When the reaction O-H* + Si2H6 → O-SiH3* + SiH4 (first ligand exchange) on a-InGaZnO₄ (6.9 OH/nm²) (in-plane supercell area of 1.16 nm²) is calculated with r2SCAN+rVV10 (remark: one patch of a glass that a learned potential made), the calculated thin-slab E_g including surface states prior to reaction is 1.87 eV and the calculated band gap of the thin slab at the transition state (surface states included) is 0.94 eV.
When the third intermediate in the aqueous cleavage of the Si-N bond of Si(OSiH3)2(NH2)-NHSiH3 (a cluster model of silicon oxynitride) by F⁻ with NH4⁺ (3 further explicit waters, etchant at 1 mol/L, its parts already together, associative path; at this point: adduct) is calculated with ωB97M-V/SMD//B3LYP-D4, the Si–N(leaving group) Wiberg bond index is 0.65, the IAO charge on the central Si atom is 1.79 e, the IAO atomic charge on the departing N atom is -1.17 e and the Wiberg bond index of the newly formed Si–F bond is 0.47.